Simulation summary

[DFT-PBEsol] Pd₅Se [C2/m, No. 12], (010)-oriented surface, film thickness 4.3 Å: electronic density of states near the Fermi level (within about 0.2 eV) = 0.895 states/eV per atom
[r²SCAN+SOC] AuCu₈ [I4/mmm, No. 139]: electronic density of states near the Fermi level (within about 0.2 eV) = 0.282 states/eV per atom
[DFT-r2SCAN] Nb8Fe [Fmmm], (001) surface, 20.5 Å film: electronic density of states near the Fermi level (within about 0.2 eV) = 0.984 states/eV per atom
[DFT-PBEsol] Zr₆Ga₂Al [P-62m, No. 189], (10-10)-oriented surface, film thickness 6.5 Å: electronic density of states near the Fermi level (within about 0.2 eV) = 1.836 states/eV per atom
[DFT-r2SCAN] SnGe2 [Cmcm], (001) surface, 13.7 Å film, hydrogen-capped: electronic density of states near the Fermi level (within about 0.2 eV) = 0.048 states/eV per atom
[optPBE-vdW] Zr₂PtPdGa₂ [P-6m2, No. 187], (11-20)-oriented surface, film thickness 11.2 Å: electronic density of states near the Fermi level (within about 0.2 eV) = 0.715 states/eV per atom
[DFT-r2SCAN] CrCo5Al4 [P4/mmm], (110) surface, 8.0 Å film: electronic density of states near the Fermi level (within about 0.2 eV) = 0.599 states/eV per atom, spin polarization near the Fermi level = 14.26 %, highest spin moment of any atom = 2.530 Bohr magnetons
[DFT-PBEsol] LaYBC₂ [I4mm, No. 107], (100)-oriented surface, film thickness 5.6 Å: electronic density of states near the Fermi level (within about 0.2 eV) = 0.655 states/eV per atom
[DFT-r2SCAN] YAg₂GaAl [P4/nmm, No. 129], (100)-oriented surface, film thickness 8.3 Å: electronic density of states near the Fermi level (within about 0.2 eV) = 0.647 states/eV per atom
[HISS] L10 VRh, (110)-oriented surface, film thickness 9.5 Å: electronic density of states near the Fermi level (within about 0.2 eV) = 0.695 states/eV per atom
[DFT-PBEsol] PdCu4Zn5 [P4/mmm], (110) surface, 6.3 Å film: electronic density of states near the Fermi level (within about 0.2 eV) = 0.322 states/eV per atom
[v2-sregTM] Sc₂TeSe [P-6m2, No. 187], (11-20)-oriented surface, film thickness 5.8 Å: electronic density of states near the Fermi level (within about 0.2 eV) = 0.810 states/eV per atom